DFT results

## a-SiO2 with 4.1 OH/nm², reaction O-H* + (O)2SiHCl* → (O)3SiH* + HCl (later ligand exchange; following O-H* + SiHCl3 → O-SiHCl2* + HCl and then O-H* + O-SiHCl2* → (O)2SiHCl* + HCl; the grafted Si is bonded to two O of the surface), 1.45 nm² surface cell
ωB97M-V//r2SCAN+rVV10 results
remark: not checked against measurements; one patch of a glass that a learned potential made
reaction energy (to the separated products, at the best site found): 1.10 eV

## Rh_5 supported on the 0.25 ML (2×2) phase of hcp-bound O on Ru(0001), unreacted with the surface
PBEsol results
remark: the same calculation in r2SCAN+rVV10 missed its lab check; rests on an intact structure that is metastable against reacting with the surface
energy of the heaped or upright form less the flat-lying form: 1.09 eV

## Ge + Mo system (two neutral atoms in free space), lowest-energy electronic solution found, classical scattering integral over the repulsive part of the pair potential, energy as ECM
scalar-relativistic r2SCAN results
remark: not checked against measurements
momentum-transfer cross section (at 100 eV): 4.38 Å²
momentum-transfer cross section (at 300 eV): 2.71 Å²
momentum-transfer cross section (at 1000 eV): 1.46 Å²
momentum-transfer cross section (at 3000 eV): 0.790 Å²

## wurtzite ZnO (space group P63mc), C on Zn's site, charge +2, C relaxed off the site
HSE06 results
distance from C to O (the 3 nearest O among the neighbors of C and of its starting site): 1.30 Å
distance from C to O (the 4th nearest O among the neighbors of C and of its starting site): 2.74 Å

## zirconium-substituted HfO2 in the antipolar Pbca structure with a dopant cation fraction of 50% and plane-by-plane filling of contiguous cation planes normal to the polar cell's b axis, Hf16Zr16O64 supercell, zero stress
HSE06 on r2SCAN+rVV10 geometries results
computed band gap (counting any defect levels): 5.70 eV

## surface reaction CCN* → C2* + N* on the Si-terminated PtSi(011) surface (axes b < a < c)
rev-vdW-DF2 results
remark: this method missed its lab check; the surface itself rearranges
activation barrier from the adsorbed reactant: 3.14 eV

## clean Ru(0001) vs. SiOCH modelled as methylated a-SiO2 with 2.8 Si-CH3/nm² and 1.4 OH/nm², initial uptake of tricarbonyl(2,3-dimethylbutadiene)ruthenium after the inhibitor 3-hexyne (100 Pa; a full layer wherever it stays), partial pressure of the precursor: 10 Pa
transition-state theory on r2SCAN+rVV10 (no better than guessing on published processes) results
remark: this method missed its lab check on sticking probabilities; first steps on ideal surfaces, not a film's selectivity; one patch of a glass that a learned potential made; the slab may have a lower form; this approach missed its lab check on selectivity; uptake on Ru(0001) is rough; uptake on SiOCH may be too low
log10 of the uptake rate on Ru(0001) over that on SiOCH (150 °C): -11.0

## ZnF* dissociation to Zn* and F* on the W(110) surface
harmonic transition-state theory on RPBE//rev-vdW-DF2 results
log10 of the forward rate constant in s⁻¹ (200 °C): 12.3
log10 of the forward rate constant in s⁻¹ (300 °C): 12.4
log10 of the forward rate constant in s⁻¹ (400 °C): 12.4
log10 of the backward rate constant in s⁻¹ (300 °C, per site at unit coverages): 10.6

## α-PbO2-type TiO2 co-doped with 1 Ba on Ti sites and 2 F on O sites in 16 formula units, most favorable arrangement found, P1 symmetry, no external stress
HSE06 on r2SCAN+rVV10 geometries results
remark: not checked against measurements; the α-PbO2-type cell is partly reconstructed; the α-PbO2-type cell's phonons weren't tested
computed band gap: 4.07 eV

## Si(100)-(2×1):H with one H on each dimer atom, etch step (*O)(*Si)(*SiH)SiH + HCl(g) → (*O)(*Si)SiHCl + *SiH2 (HCl breaking the Si-Si dimer bond; O inserted in one of its back bonds), 1.18 nm² surface cell
RPBE//r2SCAN+rVV10 results
remark: r2SCAN+rVV10 missed its lab check on barriers
activation barrier (from the adsorbed state): 1.59 eV
transition-state energy (relative to the separated reactants): 1.61 eV
reverse barrier: 2.34 eV

## gaseous TaCl2(OH)⁻, doublet, anion of: dichloro(hydroxo)tantalum
B2GP-PLYP-D3(BJ)//ωB97X-D3(BJ) results
electronic energy of the quartet relative to the doublet: 0.34 eV

## Ta adatom on pristine freestanding monolayer h-BN
HSE06+rVV10 on r2SCAN+rVV10 geometries results
remark: the same calculation in r2SCAN+rVV10 missed its lab check
binding energy (at its deepest site, against the free atom, positive if bound): 0.68 eV
energy relative to the free atom (at the transition state for passing through): 3.41 eV